First-principles data

hydroxylated w-ZnO(10-10), 3.0 OH_t + 3.0 OH_b + 3.0 H2O per nm², Mo atom (in ClMoO2; bonded to 2 O and Cl, and to O of the surface) of reacted MoO2Cl2 (split into ClHMoO3 (with OH from the slab, with no bond to the surface) and Cl (on Zn)), coverage 0.75 × 10¹⁴ cm⁻²; r2SCAN+rVV10 (remark: other products may be lower); shortest Mo–O bond: 1.68 angstrom; largest bond length d(Mo–O): 1.71 angstrom; r(Mo-Cl): 2.27 angstrom; Mo–O(surf) bond length: 1.83 angstrom; perpendicular height above the outermost heavy atom of the adsorbate-free substrate: 2.2 angstrom